First-principles data

We ran HSE06 hybrid DFT on Ge4S5O3 (No. 1) and found that its calculated Eg is 3.3 eV.
We ran SCAN0 on normal spinel MgAl2O4 (-0.8% biaxial strain in the (111) plane) and found that its calculated Eg is 8.5 eV.